Task: estimate the r²SCAN+rVV10 result for a surface Ru atom (bonded to 9 Ru, and to Ru of the adsorbate; level with the adsorbate-free surface's top heavy atom; one of 2 alike) beside intact adsorbed RuCp2 on adsorbate-free Ru(0001) (areal coverage of 0.99 per square nanometer) (remark: partly dissociated, with a bond stretched by over 18%).
Answer: length of the shortest ruthenium–ruthenium bond 2.55 Å, largest bonded Ru–Ru distance 2.86 Å and Ru–Ru bond length to the adsorbate 2.61 Å